According to r2SCAN, hexagonal MnCoGe (P6_3/mmc) (+3% strain applied along the [11-20] axis) has a magnetization M of 1.45 Bohr magnetons per atom. In experiments on unstrained MnCoGe (Ni2In type, P63/mmc), the saturation moment per atom is 0.92 μB (approximate). According to r2SCAN+rVV10, TaVIr2O8 (Immm) (+1% biaxial strain in the (001) plane, other dimensions held) has a magnetization M of 0.04 Bohr magnetons per atom. At the HISS level, Ba2CrNbS6 (Fm-3m) (remark: not the ground state) shows a magnetization M of 0.30 Bohr magnetons per atom. According to vdW-DF-cx, the V-Cu-Au compound VCuAu2 (I-4m2) (remark: not the ground state) has a magnetization M of 0.58 Bohr magnetons per atom. At the PBEsol+SOC level, TiAg3 (P63/mmc) (-2% biaxial strain in the (0001) plane) shows a magnetization M of 0.22 Bohr magnetons per atom. At the PBEsol level, L12 PtNi3 (Pm-3m) (+1.5% biaxial strain in the (001) plane) shows a magnetization M of 0.61 Bohr magnetons per atom. In the lab, unstrained PtNi3 (Cu3Au type, Pm-3m) shows a saturation moment per atom of 0.415 μB (0 K, ordered state). According to LDA+U, cobalt bismuth oxide (CoBi2O6) (P-31m) (+1.6% strain applied along the [0001] axis) has a magnetization M of 0.34 Bohr magnetons per atom. According to TASK, the Mn-Cu-Zn compound MnCuZn6 (P4/mmm) has a magnetization M of 0.47 Bohr magnetons per atom. According to rMS-RPBEl, Y2MnRe3Al4C2 (Fmmm) has a magnetization M of 0.12 Bohr magnetons per atom. According to HSE06, niobium chromium carbide (NbCrC2) (P4/mmm) has a magnetization M of 0.63 Bohr magnetons per atom. At the HSE06 level, chromium platinum gallium sulfide (Cr4PtGaS8) (F-43m) (remark: doubtful: the run may have ended in a false, metastable or unconverged electronic or spin state) shows a magnetization M of 0.93 Bohr magnetons per atom. According to HISS, Cu2NiSiS3Te (Cm) has a magnetization M of 0.25 Bohr magnetons per atom.